According to hybrid DFT (HSE06), Cs2NaAuF6 [I4/mmm] has a theoretical smallest valence-to-conduction band separation at the same k-point of 3.35 eV, a theoretical fundamental gap including spin–orbit effects of 3.39 eV and a theoretical SOC-corrected minimum direct gap of 3.41 eV.
At the hybrid DFT (HSE06) level, Ca₂O₆PtSc [#14] shows a theoretical smallest valence-to-conduction band separation at the same k-point of 0.78 eV.
At the hybrid DFT (HSE06) level, Cr₃NiO₂₄S₆ [#146] shows a theoretical smallest valence-to-conduction band separation at the same k-point of 1.07 eV.
According to r2SCAN+rVV10, Br₈In₂NaRb [#119] has a theoretical smallest valence-to-conduction band separation at the same k-point of 3.41 eV.
According to hybrid DFT (HSE06), Br₃Cs₂K [#164] has a theoretical smallest valence-to-conduction band separation at the same k-point of 5.52 eV, a theoretical fundamental gap including spin–orbit effects of 5.35 eV and a theoretical SOC-corrected minimum direct gap of 5.35 eV.
At the hybrid DFT (HSE06) level, O₅TaW [#15] shows a theoretical smallest valence-to-conduction band separation at the same k-point of 1.60 eV.
At the r2SCAN+U level, F₅K₂Mn [#15] shows a theoretical smallest valence-to-conduction band separation at the same k-point of 2.24 eV.
At the GW (G₀W₀@HSE06) level, CdI2-type CoO₂ shows a theoretical smallest valence-to-conduction band separation at the same k-point of 2.35 eV, a theoretical fundamental gap including spin–orbit effects of 2.00 eV, a quasi-particle pole strength at the valence band top of 0.72 and a quasiparticle renormalization factor Z at the CBM of 0.70.
According to hybrid DFT (HSE06), Ag₂Cu₂O₆Te [#12] has a theoretical smallest valence-to-conduction band separation at the same k-point of 2.44 eV and a theoretical fundamental gap including spin–orbit effects of 2.28 eV.
According to GW (G₀W₀@r2SCAN), AgInMo₂O₈ [#164] has a theoretical smallest valence-to-conduction band separation at the same k-point of 5.71 eV, a quasi-particle pole strength at the valence band top of 0.76, a quasiparticle renormalization factor Z at the CBM of 0.79, a theoretical fundamental gap including spin–orbit effects of 5.57 eV and a theoretical SOC-corrected minimum direct gap of 5.63 eV. Experimentally, AgInMo2O8 (phase not stated) has an optical gap of 2.25 eV (powder, nanostructure, hydrothermal nanosheets, UV-vis diffuse reflectance).
At the r2SCAN+rVV10 level, SrPS4 [P-1] shows a theoretical smallest valence-to-conduction band separation at the same k-point of 2.65 eV.
At the hybrid DFT (HSE06) level, ordered ZrSe₀.₅S₁.₅ [#31] shows a theoretical smallest valence-to-conduction band separation at the same k-point of 1.58 eV and a theoretical fundamental gap including spin–orbit effects of 1.46 eV.
According to r2SCAN+U, Ag₃Cl₈CoNa₃ [#166] has a theoretical smallest valence-to-conduction band separation at the same k-point of 2.59 eV.
At the hybrid DFT (HSE06) level, F₆KRhZn [#74] shows a theoretical smallest valence-to-conduction band separation at the same k-point of 3.69 eV and a theoretical fundamental gap including spin–orbit effects of 3.64 eV.
At the hybrid DFT (HSE06) level, AgCaF₈Li₂ [#12] shows a theoretical smallest valence-to-conduction band separation at the same k-point of 2.19 eV.
At the hybrid DFT (HSE06) level, GeMg₃P₄Rb₂ [#21] shows a theoretical smallest valence-to-conduction band separation at the same k-point of 2.02 eV and a theoretical fundamental gap including spin–orbit effects of 1.64 eV.
According to hybrid DFT (HSE06), Cl₈Co₂LaRb [#148] has a theoretical smallest valence-to-conduction band separation at the same k-point of 4.40 eV.
According to hybrid DFT (HSE06), F₄LiMo [#14] has a theoretical smallest valence-to-conduction band separation at the same k-point of 4.06 eV.
According to hybrid DFT (HSE06), C5H9N2O4P [P21] has a theoretical smallest valence-to-conduction band separation at the same k-point of 4.10 eV and a theoretical fundamental gap including spin–orbit effects of 4.08 eV.
At the hybrid DFT (HSE06) level, Cl₂Fe₂O [#70] shows a theoretical smallest valence-to-conduction band separation at the same k-point of 3.52 eV.
At the r2SCAN+U level, CaFe₄O₁₆P₄ [#2] shows a theoretical smallest valence-to-conduction band separation at the same k-point of 1.15 eV.
At the hybrid DFT (HSE06) level, BrMoO₄Tm [#2] (remark: 4f levels left out) shows a theoretical smallest valence-to-conduction band separation at the same k-point of 3.25 eV.
At the hybrid DFT (HSE06) level, As₂CoMnSr [#119] shows a theoretical smallest valence-to-conduction band separation at the same k-point of 0.49 eV.
At the hybrid DFT (HSE06) level, W3MoTe6Se2 [P-6m2] shows a theoretical smallest valence-to-conduction band separation at the same k-point of 0.33 eV and a theoretical fundamental gap including spin–orbit effects of 0.00 eV.
According to DFT (r2SCAN), Yb4OCl6 [P63mc] has a theoretical smallest valence-to-conduction band separation at the same k-point of 0.97 eV and a theoretical fundamental gap including spin–orbit effects of 0.46 eV.
According to GW (G₀W₀@r2SCAN), Cd₂HgMgSe₄ [#121] has a theoretical smallest valence-to-conduction band separation at the same k-point of 1.87 eV, a quasi-particle pole strength at the valence band top of 0.76, a quasiparticle renormalization factor Z at the CBM of 0.80, a theoretical fundamental gap including spin–orbit effects of 1.77 eV and a theoretical SOC-corrected minimum direct gap of 1.77 eV.
According to hybrid DFT (HSE06), C₉H₁₀N₄O₂S [#2] has a theoretical smallest valence-to-conduction band separation at the same k-point of 2.12 eV and a theoretical fundamental gap including spin–orbit effects of 2.10 eV.
At the hybrid DFT (HSE06) level, C₁₆H₁₁F₃O [#2] shows a theoretical smallest valence-to-conduction band separation at the same k-point of 3.35 eV and a theoretical fundamental gap including spin–orbit effects of 3.35 eV.
According to hybrid DFT (HSE06), AtO₆Sr₂Tl [#146] has a theoretical smallest valence-to-conduction band separation at the same k-point of 2.51 eV, a theoretical fundamental gap including spin–orbit effects of 1.38 eV and a theoretical SOC-corrected minimum direct gap of 2.24 eV.
According to r2SCAN+rVV10, CsMg₄Sb₃ [#123] has a theoretical smallest valence-to-conduction band separation at the same k-point of 1.38 eV and a theoretical fundamental gap including spin–orbit effects of 1.05 eV.
According to DFT (r2SCAN), Ba₂CmTaO₆ [#148] has a theoretical smallest valence-to-conduction band separation at the same k-point of 3.12 eV.
At the hybrid DFT (HSE06) level, CrF₆NaTl₂ [#225] shows a theoretical smallest valence-to-conduction band separation at the same k-point of 4.73 eV and a theoretical fundamental gap including spin–orbit effects of 4.63 eV.